First-principles data

We ran r2SCAN with spin–orbit coupling on electrons in Sr6GeO8 (Fm-3m) and found that its 300 K Seebeck coefficient when doped to 1e+18 carriers per cubic centimeter is -376 μV K⁻¹, its 300 K Seebeck coefficient when doped to 1e+19 carriers per cubic centimeter is -188 μV K⁻¹ and its 300 K Seebeck coefficient when doped to 1e+20 carriers per cubic centimeter is -56 μV K⁻¹. We ran r2SCAN with spin–orbit coupling on electrons in SrLa2HfO6 (R3) and found that its 300 K Seebeck coefficient when doped to 1e+18 carriers per cubic centimeter is -442 μV K⁻¹, its 300 K Seebeck coefficient when doped to 1e+19 carriers per cubic centimeter is -249 μV K⁻¹, its 300 K Seebeck coefficient when doped to 1e+20 carriers per cubic centimeter is -91 μV K⁻¹ and its 300 K Seebeck coefficient when doped to 1e+21 carriers per cubic centimeter is -48 μV K⁻¹. We ran r2SCAN with spin–orbit coupling on n-type carriers in MoMgO$_{4}$ (C2/c) and found that its 300 K Seebeck coefficient when doped to 1e+18 carriers per cubic centimeter is -622 μV K⁻¹, its 300 K Seebeck coefficient when doped to 1e+19 carriers per cubic centimeter is -425 μV K⁻¹, its 300 K Seebeck coefficient when doped to 1e+20 carriers per cubic centimeter is -232 μV K⁻¹ and its 300 K Seebeck coefficient when doped to 1e+21 carriers per cubic centimeter is -77 μV K⁻¹. We ran r2SCAN with spin–orbit coupling on mobile holes (h⁺) in TaInO$_{3}$ (C2/m) and found that its 300 K Seebeck coefficient when doped to 1e+18 carriers per cubic centimeter is 694 μV K⁻¹, its 300 K Seebeck coefficient when doped to 1e+19 carriers per cubic centimeter is 496 μV K⁻¹, its 300 K Seebeck coefficient when doped to 1e+20 carriers per cubic centimeter is 299 μV K⁻¹ and its 300 K Seebeck coefficient when doped to 1e+21 carriers per cubic centimeter is 110 μV K⁻¹. When electrons in SrScSi4N7 (P63mc) is calculated with r2SCAN with spin–orbit coupling, the 300 K Seebeck coefficient when doped to 1e+18 carriers per cubic centimeter is -565 μV K⁻¹, the 300 K Seebeck coefficient when doped to 1e+19 carriers per cubic centimeter is -372 μV K⁻¹, the 300 K Seebeck coefficient when doped to 1e+20 carriers per cubic centimeter is -216 μV K⁻¹ and the 300 K Seebeck coefficient when doped to 1e+21 carriers per cubic centimeter is -95 μV K⁻¹. When mobile holes (h⁺) in CdHg$_{2}$S$_{3}$ (Cc) is calculated with HSE06 with spin–orbit coupling, the 300 K Seebeck coefficient when doped to 1e+18 carriers per cubic centimeter is 576 μV K⁻¹, the 300 K Seebeck coefficient when doped to 1e+19 carriers per cubic centimeter is 378 μV K⁻¹, the 300 K Seebeck coefficient when doped to 1e+20 carriers per cubic centimeter is 188 μV K⁻¹ and the 300 K Seebeck coefficient when doped to 1e+21 carriers per cubic centimeter is 56 μV K⁻¹. We ran HSE06 with spin–orbit coupling on mobile holes (h⁺) in BiTeO$_{4}$ (Cc) and found that its 300 K Seebeck coefficient when doped to 1e+18 carriers per cubic centimeter is 659 μV K⁻¹, its 300 K Seebeck coefficient when doped to 1e+19 carriers per cubic centimeter is 461 μV K⁻¹, its 300 K Seebeck coefficient when doped to 1e+20 carriers per cubic centimeter is 265 μV K⁻¹ and its 300 K Seebeck coefficient when doped to 1e+21 carriers per cubic centimeter is 89 μV K⁻¹. When n-type carriers in tetragonal TaAgO$_{3}$ is calculated with r2SCAN with spin–orbit coupling, the 300 K Seebeck coefficient when doped to 1e+18 carriers per cubic centimeter is -564 μV K⁻¹, the 300 K Seebeck coefficient when doped to 1e+19 carriers per cubic centimeter is -367 μV K⁻¹, the 300 K Seebeck coefficient when doped to 1e+20 carriers per cubic centimeter is -187 μV K⁻¹ and the 300 K Seebeck coefficient when doped to 1e+21 carriers per cubic centimeter is -59 μV K⁻¹. We ran HSE06 with spin–orbit coupling on mobile holes (h⁺) in AlLaH$_{6}$ (R$\bar{3}$m) and found that its 300 K Seebeck coefficient when doped to 1e+18 carriers per cubic centimeter is 596 μV K⁻¹, its 300 K Seebeck coefficient when doped to 1e+19 carriers per cubic centimeter is 398 μV K⁻¹, its 300 K Seebeck coefficient when doped to 1e+20 carriers per cubic centimeter is 208 μV K⁻¹ and its 300 K Seebeck coefficient when doped to 1e+21 carriers per cubic centimeter is 63 μV K⁻¹. We ran HSE06 with spin–orbit coupling on electrons in SrSnSe2 (Cm) and found that its 300 K Seebeck coefficient when doped to 1e+18 carriers per cubic centimeter is -356 μV K⁻¹, its 300 K Seebeck coefficient when doped to 1e+19 carriers per cubic centimeter is -172 μV K⁻¹ and its 300 K Seebeck coefficient when doped to 1e+20 carriers per cubic centimeter is -56 μV K⁻¹. We ran r2SCAN with spin–orbit coupling on electrons in SiO2 (P6222) and found that its 300 K Seebeck coefficient when doped to 1e+18 carriers per cubic centimeter is -411 μV K⁻¹, its 300 K Seebeck coefficient when doped to 1e+19 carriers per cubic centimeter is -220 μV K⁻¹ and its 300 K Seebeck coefficient when doped to 1e+20 carriers per cubic centimeter is -72 μV K⁻¹. We ran r2SCAN with spin–orbit coupling on n-type carriers in Lu$_{2}$O$_{4}$ (C2/m) and found that its 300 K Seebeck coefficient when doped to 1e+18 carriers per cubic centimeter is -727 μV K⁻¹, its 300 K Seebeck coefficient when doped to 1e+19 carriers per cubic centimeter is -528 μV K⁻¹, its 300 K Seebeck coefficient when doped to 1e+20 carriers per cubic centimeter is -331 μV K⁻¹ and its 300 K Seebeck coefficient when doped to 1e+21 carriers per cubic centimeter is -144 μV K⁻¹. We ran HSE06 with spin–orbit coupling on n-type carriers in BaZrB$_{2}$O$_{6}$ (R$\bar{3}$c) and found that its 300 K Seebeck coefficient when doped to 1e+18 carriers per cubic centimeter is -545 μV K⁻¹, its 300 K Seebeck coefficient when doped to 1e+19 carriers per cubic centimeter is -348 μV K⁻¹, its 300 K Seebeck coefficient when doped to 1e+20 carriers per cubic centimeter is -164 μV K⁻¹ and its 300 K Seebeck coefficient when doped to 1e+21 carriers per cubic centimeter is -46 μV K⁻¹. We ran HSE06 with spin–orbit coupling on mobile holes (h⁺) in Ti$_{2}$CaO$_{5}$ (Pbam) and found that its 300 K Seebeck coefficient when doped to 1e+18 carriers per cubic centimeter is 724 μV K⁻¹, its 300 K Seebeck coefficient when doped to 1e+19 carriers per cubic centimeter is 526 μV K⁻¹, its 300 K Seebeck coefficient when doped to 1e+20 carriers per cubic centimeter is 331 μV K⁻¹ and its 300 K Seebeck coefficient when doped to 1e+21 carriers per cubic centimeter is 157 μV K⁻¹. When mobile holes (h⁺) in Sc$_{2}$SiO$_{5}$ (I4$_{1}$/amd) is calculated with r2SCAN with spin–orbit coupling, the 300 K Seebeck coefficient when doped to 1e+18 carriers per cubic centimeter is 697 μV K⁻¹, the 300 K Seebeck coefficient when doped to 1e+19 carriers per cubic centimeter is 500 μV K⁻¹, the 300 K Seebeck coefficient when doped to 1e+20 carriers per cubic centimeter is 309 μV K⁻¹ and the 300 K Seebeck coefficient when doped to 1e+21 carriers per cubic centimeter is 149 μV K⁻¹. When mobile holes (h⁺) in BeMgTe$_{2}$ (Pmn2$_{1}$) is calculated with HSE06 with spin–orbit coupling, the 300 K Seebeck coefficient when doped to 1e+18 carriers per cubic centimeter is 413 μV K⁻¹, the 300 K Seebeck coefficient when doped to 1e+19 carriers per cubic centimeter is 226 μV K⁻¹, the 300 K Seebeck coefficient when doped to 1e+20 carriers per cubic centimeter is 95 μV K⁻¹ and the 300 K Seebeck coefficient when doped to 1e+21 carriers per cubic centimeter is 31 μV K⁻¹. When n-type carriers in YRbCs$_{2}$F$_{6}$ (Fm$\bar{3}$m) is calculated with HSE06 with spin–orbit coupling, the 300 K Seebeck coefficient when doped to 1e+18 carriers per cubic centimeter is -399 μV K⁻¹, the 300 K Seebeck coefficient when doped to 1e+19 carriers per cubic centimeter is -208 μV K⁻¹ and the 300 K Seebeck coefficient when doped to 1e+20 carriers per cubic centimeter is -66 μV K⁻¹. We ran HSE06 with spin–orbit coupling on holes in SrTiV2O8 (C2/m) and found that its 300 K Seebeck coefficient when doped to 1e+18 carriers per cubic centimeter is 632 μV K⁻¹, its 300 K Seebeck coefficient when doped to 1e+19 carriers per cubic centimeter is 434 μV K⁻¹, its 300 K Seebeck coefficient when doped to 1e+20 carriers per cubic centimeter is 240 μV K⁻¹ and its 300 K Seebeck coefficient when doped to 1e+21 carriers per cubic centimeter is 81 μV K⁻¹. When n-type carriers in skutterudite CoAs$_{3}$ is calculated with r2SCAN with spin–orbit coupling (remark: The undoped crystal's own electrons and holes change the coefficient by 10 μV/K or more up to 10¹⁹ per cm³ at 300 K, up to 10²⁰ at 600 K and up to 10²⁰ at 900 K, and the second set's often at heavier doping and lower temperature too. Those values, of which some even have their sign reversed, hang on the gap, and on giving electrons and holes the same relaxation time. r2SCAN usually makes a gap too narrow. HSE06 gives these bands a gap of 0.58 eV), the 300 K Seebeck coefficient when doped to 1e+18 carriers per cubic centimeter is -208 μV K⁻¹, the 300 K Seebeck coefficient when doped to 1e+19 carriers per cubic centimeter is -476 μV K⁻¹, the 300 K Seebeck coefficient when doped to 1e+20 carriers per cubic centimeter is -291 μV K⁻¹ and the 300 K Seebeck coefficient when doped to 1e+21 carriers per cubic centimeter is -101 μV K⁻¹. When mobile holes (h⁺) in InBiO$_{2}$ (P6$_{3}$/mmc) is calculated with r2SCAN with spin–orbit coupling (remark: The undoped crystal's own electrons and holes change the coefficient by 10 μV/K or more up to 10²¹ per cm³ at 300 K, up to 10²¹ at 600 K and up to 10²¹ at 900 K, and the second set's often at heavier doping and lower temperature too. Those values, of which some even have their sign reversed, hang on the overlap, and on giving electrons and holes the same relaxation time. r2SCAN can close a real gap), the 300 K Seebeck coefficient when doped to 1e+18 carriers per cubic centimeter is 0 μV K⁻¹, the 300 K Seebeck coefficient when doped to 1e+19 carriers per cubic centimeter is 0 μV K⁻¹, the 300 K Seebeck coefficient when doped to 1e+20 carriers per cubic centimeter is 0 μV K⁻¹ and the 300 K Seebeck coefficient when doped to 1e+21 carriers per cubic centimeter is -1 μV K⁻¹. When n-type carriers in hydrohalite (NaCl·2H$_{2}$O) is calculated with HSE06 with spin–orbit coupling, the 300 K Seebeck coefficient when doped to 1e+18 carriers per cubic centimeter is -398 μV K⁻¹, the 300 K Seebeck coefficient when doped to 1e+19 carriers per cubic centimeter is -208 μV K⁻¹ and the 300 K Seebeck coefficient when doped to 1e+20 carriers per cubic centimeter is -65 μV K⁻¹. We ran HSE06 with spin–orbit coupling on n-type carriers in CdAg$_{2}$O$_{4}$ (I4$_{1}$/amd) and found that its 300 K Seebeck coefficient when doped to 1e+18 carriers per cubic centimeter is -652 μV K⁻¹, its 300 K Seebeck coefficient when doped to 1e+19 carriers per cubic centimeter is -454 μV K⁻¹, its 300 K Seebeck coefficient when doped to 1e+20 carriers per cubic centimeter is -255 μV K⁻¹ and its 300 K Seebeck coefficient when doped to 1e+21 carriers per cubic centimeter is -64 μV K⁻¹. We ran HSE06 with spin–orbit coupling on n-type carriers in BiRbCs$_{2}$F$_{6}$ (Fm$\bar{3}$m) (remark: The electrons are so heavy that they may hop rather than move in bands, which the calculation assumes) and found that its 300 K Seebeck coefficient when doped to 1e+18 carriers per cubic centimeter is -782 μV K⁻¹, its 300 K Seebeck coefficient when doped to 1e+19 carriers per cubic centimeter is -584 μV K⁻¹, its 300 K Seebeck coefficient when doped to 1e+20 carriers per cubic centimeter is -384 μV K⁻¹ and its 300 K Seebeck coefficient when doped to 1e+21 carriers per cubic centimeter is -176 μV K⁻¹. When electrons in CdSnAsP (Cc) is calculated with HSE06 with spin–orbit coupling, the 300 K Seebeck coefficient when doped to 1e+18 carriers per cubic centimeter is -151 μV K⁻¹ and the 300 K Seebeck coefficient when doped to 1e+19 carriers per cubic centimeter is -47 μV K⁻¹. We ran r2SCAN with spin–orbit coupling on electrons in Sn3(PO4)F3 (R3) and found that its 300 K Seebeck coefficient when doped to 1e+18 carriers per cubic centimeter is -684 μV K⁻¹, its 300 K Seebeck coefficient when doped to 1e+19 carriers per cubic centimeter is -486 μV K⁻¹, its 300 K Seebeck coefficient when doped to 1e+20 carriers per cubic centimeter is -291 μV K⁻¹ and its 300 K Seebeck coefficient when doped to 1e+21 carriers per cubic centimeter is -118 μV K⁻¹. When holes in SnGe(PO4)2 (C2/m) is calculated with HSE06 with spin–orbit coupling, the 300 K Seebeck coefficient when doped to 1e+18 carriers per cubic centimeter is 695 μV K⁻¹, the 300 K Seebeck coefficient when doped to 1e+19 carriers per cubic centimeter is 497 μV K⁻¹, the 300 K Seebeck coefficient when doped to 1e+20 carriers per cubic centimeter is 301 μV K⁻¹ and the 300 K Seebeck coefficient when doped to 1e+21 carriers per cubic centimeter is 121 μV K⁻¹. When mobile holes (h⁺) in rock-salt BiSm is calculated with r2SCAN with spin–orbit coupling (remark: The undoped crystal's own electrons and holes change the coefficient by 10 μV/K or more up to 10²¹ per cm³ at 300 K, up to 10²¹ at 600 K and up to 10²¹ at 900 K, and the second set's often at heavier doping and lower temperature too. Those values, of which some even have their sign reversed, hang on the overlap, and on giving electrons and holes the same relaxation time. r2SCAN can close a real gap. In the DFT code and without spin-orbit coupling, HSE06 gives these bands no gap), the 300 K Seebeck coefficient when doped to 1e+18 carriers per cubic centimeter is -9 μV K⁻¹, the 300 K Seebeck coefficient when doped to 1e+19 carriers per cubic centimeter is -9 μV K⁻¹, the 300 K Seebeck coefficient when doped to 1e+20 carriers per cubic centimeter is -8 μV K⁻¹ and the 300 K Seebeck coefficient when doped to 1e+21 carriers per cubic centimeter is 1 μV K⁻¹. We ran r2SCAN with spin–orbit coupling on n-type carriers in terlinguaite (Hg$_{2}$OCl) and found that its 300 K Seebeck coefficient when doped to 1e+18 carriers per cubic centimeter is -613 μV K⁻¹, its 300 K Seebeck coefficient when doped to 1e+19 carriers per cubic centimeter is -416 μV K⁻¹, its 300 K Seebeck coefficient when doped to 1e+20 carriers per cubic centimeter is -223 μV K⁻¹ and its 300 K Seebeck coefficient when doped to 1e+21 carriers per cubic centimeter is -59 μV K⁻¹. When n-type carriers in In$_{2}$Zn$_{2}$S$_{5}$ (R3m) is calculated with r2SCAN with spin–orbit coupling (remark: The undoped crystal's own electrons and holes change the coefficient by 10 μV/K or more up to 10¹⁸ per cm³ at 600 K and up to 10¹⁹ at 900 K, and the second set's often at heavier doping and lower temperature too. Those values hang on the gap, and on giving electrons and holes the same relaxation time. r2SCAN usually makes a gap too narrow. HSE06 gives these bands a gap of 0.85 eV), the 300 K Seebeck coefficient when doped to 1e+18 carriers per cubic centimeter is -274 μV K⁻¹, the 300 K Seebeck coefficient when doped to 1e+19 carriers per cubic centimeter is -111 μV K⁻¹ and the 300 K Seebeck coefficient when doped to 1e+20 carriers per cubic centimeter is -32 μV K⁻¹. When n-type carriers in FeTaP (Pnma) is calculated with r2SCAN with spin–orbit coupling (remark: The undoped crystal's own electrons and holes change the coefficient by 10 μV/K or more up to 10²¹ per cm³ at 300 K, up to 10²¹ at 600 K and up to 10²¹ at 900 K, and the second set's often at heavier doping and lower temperature too. Those values hang on the overlap, and on giving electrons and holes the same relaxation time. r2SCAN can close a real gap. HSE06 gives these bands no gap), the 300 K Seebeck coefficient when doped to 1e+18 carriers per cubic centimeter is -5 μV K⁻¹, the 300 K Seebeck coefficient when doped to 1e+19 carriers per cubic centimeter is -5 μV K⁻¹, the 300 K Seebeck coefficient when doped to 1e+20 carriers per cubic centimeter is -4 μV K⁻¹ and the 300 K Seebeck coefficient when doped to 1e+21 carriers per cubic centimeter is -3 μV K⁻¹. When mobile holes (h⁺) in SnAg$_{2}$BaSe$_{2}$S$_{2}$ (C2) is calculated with r2SCAN with spin–orbit coupling (remark: The undoped crystal's own electrons and holes change the coefficient by 10 μV/K or more up to 10¹⁸ per cm³ at 900 K, and the second set's often at heavier doping and lower temperature too. Those values hang on the gap, and on giving electrons and holes the same relaxation time. r2SCAN usually makes a gap too narrow. HSE06 gives these bands a gap of 1.10 eV), the 300 K Seebeck coefficient when doped to 1e+18 carriers per cubic centimeter is 389 μV K⁻¹, the 300 K Seebeck coefficient when doped to 1e+19 carriers per cubic centimeter is 200 μV K⁻¹ and the 300 K Seebeck coefficient when doped to 1e+20 carriers per cubic centimeter is 63 μV K⁻¹. We ran HSE06 with spin–orbit coupling on n-type carriers in SrP$_{3}$ (C2/m) and found that its 300 K Seebeck coefficient when doped to 1e+18 carriers per cubic centimeter is -268 μV K⁻¹, its 300 K Seebeck coefficient when doped to 1e+19 carriers per cubic centimeter is -116 μV K⁻¹ and its 300 K Seebeck coefficient when doped to 1e+20 carriers per cubic centimeter is -42 μV K⁻¹.